DFT results

r²SCAN gives Zn3B7O13F [R3c] (at 300 K) a frequency at 50% cumulative lattice thermal conductivity for 100 nm grains of 84 1/cm and a frequency at 90% cumulative lattice thermal conductivity for 100 nm grains of 484 1/cm. r²SCAN predicts that Ta2Te [P4/nmm] has an unscreened plasma energy ħω_pl of 2.2 eV, an rms Fermi velocity of 0.21 ×10⁶ m/s, a N_↑(E_F) + N_↓(E_F) of 0.99 per eV per atom, a λ_ep of 1.31, an electron-phonon coupling parameter for transport of 1.27 and a phonon energy ħω where cumulative λ_tr(ω) reaches λ_tr/2 of 11 meV.